Calculated properties

With r²SCAN+rVV10, we obtain for BCl₃ on C-type (bixbyite) Y₂O₃(111) after fluorination to 3.1 bridging F per square nanometre (0.52 intact molecules per nm²) (remark: not checked against measurements) an adsorption energy (negative if bound) of -3.06 eV.

With PBE0-D3(BJ), we obtain for the gas-phase reaction Li(OMe) → Li + OMe (remark: not checked against measurements) a bond dissociation enthalpy at 298 K of 345.4 kJ/mol and a reaction entropy at 298 K and 1 bar of 120 J/(mol K).

Calculations on a free-standing ZrO₂ slab (parent phase: monoclinic P21/c, orientation: (1̄11), cation layers: 5) (ε_xx = ε_yy = +3%, clean slab) with r²SCAN+rVV10 (remark: not checked against measurements) yield a mean bond length in cation layer 1 (counted from the surface, mean of both faces) of 2.138 Å, a mean bond length in cation layer 2 (counted from the surface, mean of both faces) of 2.157 Å and a mean bond length in cation layer 3 (counted from the surface, mean of both faces) of 2.155 Å.

Calculations on Al/Nb-substituted SrTiO₃ in the perovskite structure (1 Ti-site Al and 1 Ti-site Nb per 4 f.u.) (most stable configuration found, cell and ions fully relaxed, P4/m symmetry) with r²SCAN+rVV10 (remark: not checked against measurements) yield a mean bond length of Sr of 2.702 Å, a shortest bond of Sr of 2.630 Å, an effective coordination number of Sr of 10.9, a largest displacement of Sr from its ideal site of 0.15 Å, a mean bond length of Nb of 1.978 Å and a shortest bond of Nb of 1.977 Å.